Calculated properties

We ran r²SCAN+SOC on BaAu(HF<sub>2</sub>)F<sub>4</sub> in P-1 and found that its SOC-induced valence-band spin splitting is 0.00 meV, its VB spin-splitting coefficient α is 0.00 eV Å, its spin-orbit-induced spin splitting in the conduction band is 0.00 meV and its conduction-band spin-splitting coefficient α is 0.00 eV Å. When SnHPO<sub>4</sub> in P2<sub>1</sub>/c is calculated with r²SCAN+SOC, the SOC-induced valence-band spin splitting is 0.00 meV, the VB spin-splitting coefficient α is 0.00 eV Å, the spin-orbit-induced spin splitting in the conduction band is 0.00 meV and the conduction-band spin-splitting coefficient α is 0.00 eV Å. When Br in Cmce is calculated with r²SCAN+SOC, the SOC-induced valence-band spin splitting is 0.00 meV, the VB spin-splitting coefficient α is 0.00 eV Å, the spin-orbit-induced spin splitting in the conduction band is 0.00 meV and the conduction-band spin-splitting coefficient α is 0.00 eV Å. When BaLaMgTaO<sub>6</sub> in F-43m is calculated with r²SCAN+SOC, the SOC-induced valence-band spin splitting is 0.00 meV, the spin-orbit-induced spin splitting in the conduction band is 0.00 meV and the conduction-band spin-splitting coefficient α is 0.05 eV Å. We ran r²SCAN+SOC on Sr3MgRe2N6 in P-3m1 and found that its SOC-induced valence-band spin splitting is 0.00 meV, its VB spin-splitting coefficient α is 0.00 eV Å, its spin-orbit-induced spin splitting in the conduction band is 0.00 meV and its conduction-band spin-splitting coefficient α is 0.00 eV Å. We ran r²SCAN+SOC on CsBiMo<sub>2</sub>O<sub>8</sub> in P-3 and found that its SOC-induced valence-band spin splitting is 0.00 meV, its VB spin-splitting coefficient α is 0.00 eV Å, its spin-orbit-induced spin splitting in the conduction band is 0.00 meV and its conduction-band spin-splitting coefficient α is 0.00 eV Å. When Ca<sub>5</sub>GeBr<sub>12</sub> in C2/m is calculated with r²SCAN+SOC, the SOC-induced valence-band spin splitting is 0.00 meV, the VB spin-splitting coefficient α is 0.00 eV Å, the spin-orbit-induced spin splitting in the conduction band is 0.00 meV and the conduction-band spin-splitting coefficient α is 0.00 eV Å. When K<sub>2</sub>BO<sub>2</sub>(OH) in Pnma is calculated with r²SCAN+SOC, the SOC-induced valence-band spin splitting is 0.00 meV, the VB spin-splitting coefficient α is 0.00 eV Å, the spin-orbit-induced spin splitting in the conduction band is 0.00 meV and the conduction-band spin-splitting coefficient α is 0.00 eV Å. We ran r²SCAN+SOC on Zn(HSeO3)2 in P21/c and found that its SOC-induced valence-band spin splitting is 0.00 meV, its VB spin-splitting coefficient α is 0.00 eV Å, its spin-orbit-induced spin splitting in the conduction band is 0.00 meV and its conduction-band spin-splitting coefficient α is 0.00 eV Å. We ran r²SCAN+SOC on LaMo<sub>2</sub>O<sub>7</sub>F in P2/c and found that its SOC-induced valence-band spin splitting is 0.00 meV, its VB spin-splitting coefficient α is 0.00 eV Å, its spin-orbit-induced spin splitting in the conduction band is 0.00 meV and its conduction-band spin-splitting coefficient α is 0.00 eV Å. When LiLa<sub>2</sub>ScS<sub>5</sub> in Cmc2<sub>1</sub> is calculated with r²SCAN+SOC, the SOC-induced valence-band spin splitting is 0.00 meV, the VB spin-splitting coefficient α is 0.15 eV Å and the spin-orbit-induced spin splitting in the conduction band is 0.00 meV. We ran r²SCAN+SOC on LiScP<sub>2</sub>S<sub>6</sub> in P-31c and found that its SOC-induced valence-band spin splitting is 0.00 meV, its VB spin-splitting coefficient α is 0.00 eV Å, its spin-orbit-induced spin splitting in the conduction band is 0.00 meV and its conduction-band spin-splitting coefficient α is 0.00 eV Å. When AgScS<sub>2</sub> in P3m1 is calculated with r²SCAN+SOC, the SOC-induced valence-band spin splitting is 0.00 meV, the VB spin-splitting coefficient α is 0.11 eV Å and the spin-orbit-induced spin splitting in the conduction band is 0.00 meV. When CeH₂CP₂O₆ in C2/m, monoclinic is calculated with r²SCAN+SOC, the SOC-induced valence-band spin splitting is 0.00 meV, the VB spin-splitting coefficient α is 0.00 eV Å, the spin-orbit-induced spin splitting in the conduction band is 0.00 meV and the conduction-band spin-splitting coefficient α is 0.00 eV Å. We ran r²SCAN+SOC on Bi2Ge2O7 in C2/m and found that its SOC-induced valence-band spin splitting is 0.00 meV, its VB spin-splitting coefficient α is 0.00 eV Å, its spin-orbit-induced spin splitting in the conduction band is 0.00 meV and its conduction-band spin-splitting coefficient α is 0.00 eV Å. When BaCu<sub>2</sub>SiSe<sub>3</sub>S in P1 is calculated with r²SCAN+SOC, the SOC-induced valence-band spin splitting is 1 meV, the VB spin-splitting coefficient α is 0.08 eV Å, the spin-orbit-induced spin splitting in the conduction band is 0.00 meV and the conduction-band spin-splitting coefficient α is 0.06 eV Å. When CaAg<sub>2</sub>TiF<sub>8</sub> in P2/m is calculated with r²SCAN+SOC, the SOC-induced valence-band spin splitting is 0.00 meV, the VB spin-splitting coefficient α is 0.00 eV Å, the spin-orbit-induced spin splitting in the conduction band is 0.00 meV and the conduction-band spin-splitting coefficient α is 0.00 eV Å. We ran r²SCAN+SOC on C<sub>22</sub>H<sub>20</sub>Br<sub>2</sub>N<sub>4</sub>O<sub>6</sub>S<sub>2</sub> in P-1 and found that its SOC-induced valence-band spin splitting is 0.00 meV, its VB spin-splitting coefficient α is 0.00 eV Å, its spin-orbit-induced spin splitting in the conduction band is 0.00 meV and its conduction-band spin-splitting coefficient α is 0.00 eV Å. We ran r²SCAN+SOC on CsNbB<sub>2</sub>O<sub>6</sub> in Pmn2<sub>1</sub> and found that its SOC-induced valence-band spin splitting is 0.00 meV, its spin-orbit-induced spin splitting in the conduction band is 0.00 meV and its conduction-band spin-splitting coefficient α is 0.09 eV Å. We ran r²SCAN+SOC on Y<sub>4</sub>O<sub>4</sub>S<sub>3</sub> in Amm2 and found that its SOC-induced valence-band spin splitting is 0.00 meV and its spin-orbit-induced spin splitting in the conduction band is 0.00 meV. When RbAgCrO4 in P31c is calculated with r²SCAN+SOC, the SOC-induced valence-band spin splitting is 1 meV and the spin-orbit-induced spin splitting in the conduction band is 1 meV. We ran r²SCAN+SOC on AsO2 in Pc and found that its SOC-induced valence-band spin splitting is 0.00 meV and its spin-orbit-induced spin splitting in the conduction band is 16 meV. When AgIn<sub>5</sub>Te<sub>4</sub>Se<sub>4</sub> in P-42m is calculated with r²SCAN+SOC, the SOC-induced valence-band spin splitting is 0.00 meV, the VB spin-splitting coefficient α is 0.06 eV Å, the spin-orbit-induced spin splitting in the conduction band is 0.00 meV and the conduction-band spin-splitting coefficient α is 0.15 eV Å. When NaCdAuTe<sub>2</sub> in Pccm is calculated with r²SCAN+SOC, the SOC-induced valence-band spin splitting is 0.00 meV, the VB spin-splitting coefficient α is 0.00 eV Å, the spin-orbit-induced spin splitting in the conduction band is 0.00 meV and the conduction-band spin-splitting coefficient α is 0.00 eV Å.